Relaxed structures from a DFT study of the etch step SF6(g) → F (on 1 Ti) + SF5 (on 1 O) (SF6 breaking its S-F bond) on bare rutile TiO2(110)

They can include metastable forms and reference structures, such as a clean host or a free molecule. Learned potentials proposed many of the starting structures, and made any amorphous part.

A slab (F6H12O78STi36), relaxed in r2SCAN+rVV10 with the first 54 atoms held:
133
Lattice="10.9719 0 0 3.3121 10.4601 0 0 0 27.5" pbc="T T F"
H 0.693 0.504 6
H 3.074 2.247 6
H 5.455 3.991 6
H 7.835 5.734 6
H 10.216 7.477 6
H 12.597 9.221 6
H 6.201 1.511 6.433
O 2.484 1.582 6.391
O 4.865 3.325 6.391
H 8.581 3.255 6.433
H 10.962 4.998 6.433
O 7.245 5.068 6.391
H 2.371 6.741 6.433
O 9.626 6.812 6.391
H 4.751 8.485 6.433
O 12.007 8.555 6.391
H 7.132 10.228 6.433
O 3.415 10.299 6.391
O 6.676 0.872 7.001
O 9.057 2.615 7.001
O 11.438 4.358 7.001
O 2.846 6.102 7.001
O 5.227 7.845 7.001
O 7.608 9.588 7.001
Ti 0 0 8.27
Ti 5.486 0 8.27
O 9.032 0.152 8.27
O 4.321 1.591 8.27
Ti 2.381 1.743 8.27
Ti 7.867 1.743 8.27
O 11.413 1.895 8.27
O 6.701 3.335 8.27
Ti 4.761 3.487 8.27
Ti 10.247 3.487 8.27
O 2.821 3.639 8.27
O 9.082 5.078 8.27
Ti 1.656 5.23 8.27
Ti 7.142 5.23 8.27
O 5.202 5.382 8.27
O 11.463 6.821 8.27
Ti 4.037 6.973 8.27
Ti 9.523 6.973 8.27
O 7.583 7.125 8.27
O 2.871 8.565 8.27
Ti 6.417 8.717 8.27
Ti 11.903 8.717 8.27
O 9.963 8.869 8.27
O 5.252 10.308 8.27
O 6.676 0.872 9.538
O 9.057 2.615 9.538
O 11.438 4.358 9.538
O 2.846 6.102 9.538
O 5.227 7.845 9.538
O 7.608 9.588 9.538
O 2.398 1.733 10.307
O 4.78 3.477 10.307
O 7.161 5.22 10.307
O 9.542 6.964 10.307
O 11.925 8.708 10.309
O 3.328 10.448 10.309
Ti 1.231 0.828 11.47
Ti 3.612 2.572 11.465
Ti 5.993 4.319 11.468
Ti 8.375 6.064 11.465
Ti 10.758 7.808 11.469
Ti 13.137 9.549 11.478
O 8.642 0.695 11.56
O 4.736 1.031 11.559
O 11.022 2.439 11.555
O 7.118 2.775 11.559
O 2.431 4.18 11.553
O 9.5 4.519 11.56
O 4.813 5.924 11.552
O 11.881 6.261 11.562
O 7.195 7.668 11.552
O 3.29 8.005 11.568
O 9.573 9.411 11.554
O 5.67 9.748 11.561
Ti 6.71 0.84 11.685
Ti 9.092 2.583 11.686
Ti 11.47 4.324 11.688
Ti 2.878 6.065 11.686
Ti 5.26 7.809 11.685
Ti 7.642 9.554 11.687
O 0.021 -0.001 12.846
O 2.396 1.739 12.844
O 4.775 3.481 12.846
O 7.157 5.224 12.846
O 9.535 6.966 12.844
O 11.911 8.705 12.846
O 6.683 0.865 13.527
O 9.071 2.614 13.527
O 11.455 4.345 13.531
O 2.867 6.076 13.528
O 5.255 7.825 13.528
O 7.625 9.575 13.531
Ti 2.396 1.734 14.639
Ti 4.775 3.478 14.64
Ti 7.159 5.223 14.64
Ti 9.539 6.966 14.639
Ti 11.922 8.71 14.647
Ti 3.324 10.451 14.647
O 9.071 0.11 14.91
O 2.863 8.588 14.906
O 4.308 1.623 14.965
Ti 7.879 1.738 15.006
O 11.461 1.849 14.962
O 6.687 3.366 14.964
Ti 10.264 3.477 15.016
O 2.868 3.59 14.971
O 9.066 5.108 14.965
Ti 1.671 5.222 15.016
O 5.248 5.331 14.97
O 11.445 6.849 14.956
Ti 4.055 6.961 15.007
O 7.626 7.074 14.97
Ti 6.432 8.709 15.016
O 10.004 8.816 14.961
O 5.242 10.341 14.956
Ti 8.814 10.45 15.015
O 6.702 0.855 16.077
O 9.076 2.594 16.077
O 11.452 4.35 16.081
O 2.856 6.106 16.077
O 5.231 7.845 16.077
O 7.622 9.58 16.08
F 12.19 8.904 17.249
F 14.019 10.248 17.254
F 8.865 0.374 18.348
F 3.052 8.32 18.358
S 13.101 9.577 18.384
F 12.197 8.918 19.476
F 13.996 10.24 19.481

A slab (F6H12O78STi36), relaxed in r2SCAN+rVV10 with the first 54 atoms held:
133
Lattice="10.9719 0 0 3.3121 10.4601 0 0 0 27.5" pbc="T T F"
H 0.693 0.504 6
H 3.074 2.247 6
H 5.455 3.991 6
H 7.835 5.734 6
H 10.216 7.477 6
H 12.597 9.221 6
H 6.201 1.511 6.433
O 2.484 1.582 6.391
O 4.865 3.325 6.391
H 8.581 3.255 6.433
H 10.962 4.998 6.433
O 7.245 5.068 6.391
H 2.371 6.741 6.433
O 9.626 6.812 6.391
H 4.751 8.485 6.433
O 12.007 8.555 6.391
H 7.132 10.228 6.433
O 3.415 10.299 6.391
O 6.676 0.872 7.001
O 9.057 2.615 7.001
O 11.438 4.358 7.001
O 2.846 6.102 7.001
O 5.227 7.845 7.001
O 7.608 9.588 7.001
Ti 0 0 8.27
Ti 5.486 0 8.27
O 9.032 0.152 8.27
O 4.321 1.591 8.27
Ti 2.381 1.743 8.27
Ti 7.867 1.743 8.27
O 11.413 1.895 8.27
O 6.701 3.335 8.27
Ti 4.761 3.487 8.27
Ti 10.247 3.487 8.27
O 2.821 3.639 8.27
O 9.082 5.078 8.27
Ti 1.656 5.23 8.27
Ti 7.142 5.23 8.27
O 5.202 5.382 8.27
O 11.463 6.821 8.27
Ti 4.037 6.973 8.27
Ti 9.523 6.973 8.27
O 7.583 7.125 8.27
O 2.871 8.565 8.27
Ti 6.417 8.717 8.27
Ti 11.903 8.717 8.27
O 9.963 8.869 8.27
O 5.252 10.308 8.27
O 6.676 0.872 9.538
O 9.057 2.615 9.538
O 11.438 4.358 9.538
O 2.846 6.102 9.538
O 5.227 7.845 9.538
O 7.608 9.588 9.538
O 2.401 1.73 10.307
O 4.782 3.474 10.307
O 7.163 5.217 10.307
O 9.544 6.961 10.307
O 11.927 8.706 10.309
O 3.331 10.445 10.309
Ti 1.229 0.83 11.469
Ti 3.61 2.575 11.466
Ti 5.993 4.319 11.468
Ti 8.375 6.064 11.466
Ti 10.757 7.808 11.468
Ti 13.135 9.549 11.479
O 8.644 0.692 11.558
O 4.739 1.029 11.562
O 11.024 2.436 11.552
O 7.12 2.773 11.562
O 2.433 4.178 11.55
O 9.502 4.517 11.562
O 4.815 5.921 11.55
O 11.882 6.259 11.564
O 7.197 7.666 11.55
O 3.291 8.002 11.571
O 9.575 9.41 11.552
O 5.672 9.746 11.564
Ti 6.708 0.838 11.686
Ti 9.091 2.581 11.686
Ti 11.47 4.324 11.688
Ti 2.879 6.066 11.686
Ti 5.262 7.809 11.686
Ti 7.64 9.555 11.687
O 0.021 -0.001 12.847
O 2.397 1.738 12.844
O 4.776 3.479 12.846
O 7.157 5.223 12.846
O 9.536 6.965 12.845
O 11.911 8.706 12.846
O 6.689 0.859 13.528
O 9.076 2.607 13.528
O 11.459 4.34 13.532
O 2.871 6.07 13.528
O 5.26 7.819 13.527
O 7.629 9.57 13.532
Ti 2.397 1.731 14.639
Ti 4.778 3.473 14.64
Ti 7.162 5.219 14.64
Ti 9.542 6.963 14.639
Ti 11.925 8.706 14.647
Ti 3.328 10.446 14.648
O 9.076 0.104 14.919
O 2.867 8.582 14.896
O 4.312 1.619 14.963
Ti 7.883 1.735 15.007
O 11.465 1.845 14.964
O 6.691 3.362 14.963
Ti 10.268 3.473 15.016
O 2.872 3.586 14.974
O 9.07 5.104 14.964
Ti 1.675 5.219 15.018
O 5.251 5.327 14.972
O 11.449 6.845 14.956
Ti 4.059 6.956 15.006
O 7.63 7.071 14.973
Ti 6.437 8.705 15.016
O 10.008 8.812 14.963
O 5.246 10.337 14.954
Ti 8.817 10.447 15.016
O 6.704 0.852 16.077
O 9.079 2.592 16.077
O 11.455 4.347 16.081
O 2.859 6.105 16.078
O 5.233 7.843 16.077
O 7.625 9.577 16.081
F 14.065 10.216 17.242
F 12.24 8.869 17.256
F 8.896 0.371 18.295
F 3.088 8.323 18.403
S 13.133 9.578 18.38
F 12.217 8.949 19.481
F 14.014 10.275 19.468

A slab (F6H12O78STi36), relaxed in r2SCAN+rVV10 with the first 54 atoms held:
133
Lattice="10.9719 0 0 3.3121 10.4601 0 0 0 27.5" pbc="T T F"
H 0.693 0.504 6
H 3.074 2.247 6
H 5.455 3.991 6
H 7.835 5.734 6
H 10.216 7.477 6
H 12.597 9.221 6
H 6.201 1.511 6.433
O 2.484 1.582 6.391
O 4.865 3.325 6.391
H 8.581 3.255 6.433
H 10.962 4.998 6.433
O 7.245 5.068 6.391
H 2.371 6.741 6.433
O 9.626 6.812 6.391
H 4.751 8.485 6.433
O 12.007 8.555 6.391
H 7.132 10.228 6.433
O 3.415 10.299 6.391
O 6.676 0.872 7.001
O 9.057 2.615 7.001
O 11.438 4.358 7.001
O 2.846 6.102 7.001
O 5.227 7.845 7.001
O 7.608 9.588 7.001
Ti 0 0 8.27
Ti 5.486 0 8.27
O 9.032 0.152 8.27
O 4.321 1.591 8.27
Ti 2.381 1.743 8.27
Ti 7.867 1.743 8.27
O 11.413 1.895 8.27
O 6.701 3.335 8.27
Ti 4.761 3.487 8.27
Ti 10.247 3.487 8.27
O 2.821 3.639 8.27
O 9.082 5.078 8.27
Ti 1.656 5.23 8.27
Ti 7.142 5.23 8.27
O 5.202 5.382 8.27
O 11.463 6.821 8.27
Ti 4.037 6.973 8.27
Ti 9.523 6.973 8.27
O 7.583 7.125 8.27
O 2.871 8.565 8.27
Ti 6.417 8.717 8.27
Ti 11.903 8.717 8.27
O 9.963 8.869 8.27
O 5.252 10.308 8.27
O 6.676 0.872 9.538
O 9.057 2.615 9.538
O 11.438 4.358 9.538
O 2.846 6.102 9.538
O 5.227 7.845 9.538
O 7.608 9.588 9.538
O 2.399 1.733 10.307
O 4.78 3.477 10.307
O 7.161 5.219 10.307
O 9.543 6.963 10.307
O 11.925 8.708 10.309
O 3.329 10.448 10.309
Ti 1.229 0.83 11.469
Ti 3.61 2.576 11.466
Ti 5.991 4.322 11.468
Ti 8.373 6.068 11.466
Ti 10.755 7.811 11.47
Ti 13.133 9.552 11.478
O 8.642 0.695 11.56
O 4.736 1.031 11.56
O 11.022 2.439 11.555
O 7.117 2.775 11.56
O 2.43 4.181 11.552
O 9.5 4.52 11.561
O 4.813 5.925 11.552
O 11.881 6.262 11.563
O 7.195 7.668 11.551
O 3.29 8.006 11.569
O 9.573 9.411 11.554
O 5.67 9.748 11.562
Ti 6.708 0.843 11.685
Ti 9.09 2.586 11.686
Ti 11.469 4.326 11.687
Ti 2.875 6.068 11.686
Ti 5.258 7.811 11.685
Ti 7.64 9.556 11.687
O 0.02 0 12.846
O 2.396 1.74 12.844
O 4.774 3.481 12.846
O 7.156 5.225 12.846
O 9.535 6.967 12.844
O 11.91 8.706 12.846
O 6.683 0.864 13.528
O 9.072 2.613 13.528
O 11.456 4.344 13.532
O 2.867 6.075 13.528
O 5.256 7.824 13.528
O 7.626 9.574 13.531
Ti 2.395 1.733 14.639
Ti 4.775 3.477 14.64
Ti 7.159 5.223 14.64
Ti 9.54 6.966 14.639
Ti 11.922 8.71 14.647
Ti 3.324 10.45 14.647
O 9.072 0.109 14.911
O 2.864 8.588 14.905
O 4.309 1.623 14.964
Ti 7.879 1.739 15.006
O 11.462 1.848 14.963
O 6.687 3.366 14.964
Ti 10.264 3.477 15.016
O 2.869 3.589 14.972
O 9.067 5.107 14.965
Ti 1.671 5.221 15.016
O 5.248 5.331 14.971
O 11.446 6.848 14.955
Ti 4.056 6.96 15.007
O 7.627 7.074 14.972
Ti 6.433 8.708 15.016
O 10.005 8.816 14.963
O 5.243 10.341 14.955
Ti 8.815 10.45 15.015
O 6.702 0.855 16.077
O 9.076 2.594 16.077
O 11.452 4.35 16.081
O 2.856 6.107 16.077
O 5.231 7.846 16.077
O 7.622 9.58 16.08
F 14.026 10.251 17.25
F 12.197 8.908 17.253
F 8.879 0.377 18.353
F 3.064 8.323 18.352
S 13.114 9.58 18.383
F 12.215 8.921 19.48
F 14.015 10.242 19.476

A slab (F6H12O78STi36), relaxed in r2SCAN+rVV10 with the first 54 atoms held:
133
Lattice="10.9719 0 0 3.3121 10.4601 0 0 0 27.5" pbc="T T F"
H 0.693 0.504 6
H 3.074 2.247 6
H 5.455 3.991 6
H 7.835 5.734 6
H 10.216 7.477 6
H 12.597 9.221 6
H 6.201 1.511 6.433
O 2.484 1.582 6.391
O 4.865 3.325 6.391
H 8.581 3.255 6.433
H 10.962 4.998 6.433
O 7.245 5.068 6.391
H 2.371 6.741 6.433
O 9.626 6.812 6.391
H 4.751 8.485 6.433
O 12.007 8.555 6.391
H 7.132 10.228 6.433
O 3.415 10.299 6.391
O 6.676 0.872 7.001
O 9.057 2.615 7.001
O 11.438 4.358 7.001
O 2.846 6.102 7.001
O 5.227 7.845 7.001
O 7.608 9.588 7.001
Ti 0 0 8.27
Ti 5.486 0 8.27
O 9.032 0.152 8.27
O 4.321 1.591 8.27
Ti 2.381 1.743 8.27
Ti 7.867 1.743 8.27
O 11.413 1.895 8.27
O 6.701 3.335 8.27
Ti 4.761 3.487 8.27
Ti 10.247 3.487 8.27
O 2.821 3.639 8.27
O 9.082 5.078 8.27
Ti 1.656 5.23 8.27
Ti 7.142 5.23 8.27
O 5.202 5.382 8.27
O 11.463 6.821 8.27
Ti 4.037 6.973 8.27
Ti 9.523 6.973 8.27
O 7.583 7.125 8.27
O 2.871 8.565 8.27
Ti 6.417 8.717 8.27
Ti 11.903 8.717 8.27
O 9.963 8.869 8.27
O 5.252 10.308 8.27
O 6.676 0.872 9.538
O 9.057 2.615 9.538
O 11.438 4.358 9.538
O 2.846 6.102 9.538
O 5.227 7.845 9.538
O 7.608 9.588 9.538
O 2.399 1.728 10.307
O 4.783 3.475 10.306
O 7.163 5.217 10.307
O 9.542 6.96 10.305
O 11.928 8.706 10.306
O 3.334 10.447 10.31
Ti 1.231 0.826 11.477
Ti 3.612 2.573 11.461
Ti 5.999 4.312 11.469
Ti 8.379 6.057 11.468
Ti 10.758 7.806 11.461
Ti 13.143 9.546 11.475
O 8.645 0.692 11.556
O 4.74 1.028 11.562
O 11.024 2.436 11.556
O 7.12 2.772 11.562
O 2.433 4.179 11.55
O 9.501 4.517 11.562
O 4.814 5.922 11.551
O 11.882 6.259 11.561
O 7.195 7.666 11.552
O 3.291 8.003 11.567
O 9.576 9.409 11.55
O 5.673 9.746 11.567
Ti 6.709 0.834 11.686
Ti 9.094 2.573 11.687
Ti 11.471 4.324 11.688
Ti 2.882 6.062 11.685
Ti 5.265 7.803 11.687
Ti 7.64 9.552 11.686
O 2.4 1.74 12.84
O 4.777 3.479 12.843
O 7.156 5.222 12.846
O 9.537 6.965 12.844
O 11.912 8.706 12.837
O 3.329 10.453 12.854
O 6.694 0.855 13.528
O 9.074 2.604 13.529
O 11.458 4.344 13.53
O 2.869 6.077 13.53
O 5.254 7.82 13.53
O 7.634 9.568 13.53
Ti 2.399 1.733 14.634
Ti 4.778 3.474 14.638
Ti 7.16 5.218 14.641
Ti 9.54 6.961 14.639
Ti 11.919 8.705 14.631
Ti 3.329 10.446 14.663
O 9.071 0.094 14.937
O 11.466 1.849 14.946
O 2.854 8.582 14.929
O 5.25 10.337 14.937
O 4.312 1.619 14.958
Ti 7.88 1.73 15.011
O 6.69 3.361 14.963
Ti 10.264 3.47 15.016
O 2.872 3.586 14.968
O 9.069 5.103 14.963
Ti 1.67 5.217 15.016
O 5.251 5.328 14.972
O 11.449 6.845 14.959
Ti 4.052 6.956 15.011
O 7.629 7.07 14.971
Ti 6.432 8.703 15.015
O 10.008 8.811 14.968
Ti 8.812 10.444 15.016
O 6.696 0.856 16.078
O 9.082 2.587 16.079
O 11.454 4.342 16.08
O 2.861 6.094 16.079
O 5.231 7.846 16.079
O 7.62 9.578 16.08
F 0.097 0.039 17.163
F 13.596 8.529 17.894
F 12.269 10.302 17.892
S 13.671 9.968 18.516
F 10.448 0.96 19.093
F 4.117 9.646 19.095
F 12.991 9.461 19.83

A slab (F6H12O78STi36), relaxed in r2SCAN+rVV10 with the first 54 atoms held:
133
Lattice="10.9719 0 0 3.3121 10.4601 0 0 0 27.5" pbc="T T F"
H 0.693 0.504 6
H 3.074 2.247 6
H 5.455 3.991 6
H 7.835 5.734 6
H 10.216 7.477 6
H 12.597 9.221 6
H 6.201 1.511 6.433
O 2.484 1.582 6.391
O 4.865 3.325 6.391
H 8.581 3.255 6.433
H 10.962 4.998 6.433
O 7.245 5.068 6.391
H 2.371 6.741 6.433
O 9.626 6.812 6.391
H 4.751 8.485 6.433
O 12.007 8.555 6.391
H 7.132 10.228 6.433
O 3.415 10.299 6.391
O 6.676 0.872 7.001
O 9.057 2.615 7.001
O 11.438 4.358 7.001
O 2.846 6.102 7.001
O 5.227 7.845 7.001
O 7.608 9.588 7.001
Ti 0 0 8.27
Ti 5.486 0 8.27
O 9.032 0.152 8.27
O 4.321 1.591 8.27
Ti 2.381 1.743 8.27
Ti 7.867 1.743 8.27
O 11.413 1.895 8.27
O 6.701 3.335 8.27
Ti 4.761 3.487 8.27
Ti 10.247 3.487 8.27
O 2.821 3.639 8.27
O 9.082 5.078 8.27
Ti 1.656 5.23 8.27
Ti 7.142 5.23 8.27
O 5.202 5.382 8.27
O 11.463 6.821 8.27
Ti 4.037 6.973 8.27
Ti 9.523 6.973 8.27
O 7.583 7.125 8.27
O 2.871 8.565 8.27
Ti 6.417 8.717 8.27
Ti 11.903 8.717 8.27
O 9.963 8.869 8.27
O 5.252 10.308 8.27
O 6.676 0.872 9.538
O 9.057 2.615 9.538
O 11.438 4.358 9.538
O 2.846 6.102 9.538
O 5.227 7.845 9.538
O 7.608 9.588 9.538
O 2.398 1.729 10.309
O 4.781 3.474 10.307
O 7.163 5.218 10.307
O 9.543 6.961 10.307
O 11.925 8.705 10.307
O 3.335 10.449 10.31
Ti 1.23 0.832 11.478
Ti 3.609 2.574 11.468
Ti 5.991 4.319 11.466
Ti 8.373 6.063 11.468
Ti 10.755 7.808 11.465
Ti 13.138 9.552 11.471
O 8.643 0.693 11.553
O 4.74 1.029 11.564
O 11.024 2.436 11.558
O 7.119 2.773 11.562
O 2.433 4.18 11.552
O 9.501 4.517 11.562
O 4.813 5.921 11.55
O 11.882 6.261 11.561
O 7.195 7.665 11.551
O 3.291 8.003 11.564
O 9.577 9.41 11.55
O 5.671 9.746 11.571
Ti 6.709 0.838 11.688
Ti 9.088 2.581 11.686
Ti 11.47 4.326 11.685
Ti 2.878 6.068 11.687
Ti 5.26 7.809 11.686
Ti 7.642 9.553 11.687
O 2.402 1.743 12.846
O 4.777 3.481 12.845
O 7.156 5.223 12.846
O 9.538 6.967 12.846
O 11.916 8.709 12.844
O 3.319 10.45 12.848
O 6.696 0.854 13.532
O 9.069 2.603 13.528
O 11.456 4.351 13.528
O 2.867 6.083 13.531
O 5.251 7.814 13.528
O 7.64 9.564 13.529
Ti 2.396 1.729 14.645
Ti 4.777 3.475 14.639
Ti 7.158 5.217 14.64
Ti 9.542 6.963 14.64
Ti 11.921 8.707 14.639
Ti 3.333 10.45 14.651
O 11.457 1.849 14.918
O 5.247 10.327 14.899
O 9.074 0.096 14.962
O 4.313 1.621 14.956
Ti 7.884 1.73 15.016
O 6.692 3.363 14.963
Ti 10.262 3.478 15.006
O 2.872 3.588 14.965
O 9.07 5.105 14.962
Ti 1.675 5.217 15.015
O 5.252 5.329 14.973
O 11.45 6.847 14.963
Ti 4.054 6.961 15.016
O 7.631 7.071 14.972
O 2.856 8.587 14.953
Ti 6.438 8.7 15.007
O 10.009 8.814 14.973
Ti 8.815 10.448 15.017
O 6.693 0.86 16.081
O 9.083 2.596 16.076
O 11.458 4.335 16.077
O 2.863 6.09 16.08
O 5.238 7.848 16.077
O 7.612 9.586 16.078
F 0.25 0.125 17.215
F 2.096 1.438 17.293
F 11.184 2.074 18.282
S 1.114 0.805 18.385
F 5.327 9.992 18.427
F 0.144 0.176 19.438
F 1.961 1.47 19.517
